First-principles data

r2SCAN meta-GGA predicts that Fe substituting for Si in Mn5Si3-type Zr5Si3 (space group P63/mcm) (1 in 12) has a cell parameter a of 7.989 Å, a cell length c of 5.595 Å, an average of the 11 shortest interatomic distances from the doping site of 2.910 Å and a relative change in mean atomic volume of 0.212 %.
DFT (PBEsol) predicts that a substitutional scandium impurity at the tantalum site (site 1 of 3) in ordered Ta0.75Nb1.25C (space group P3m1) (1 in 12) has a near-Fermi-level density of states (DOS, window half-width ≈ 0.4 eV) of 0.476 states/eV per atom.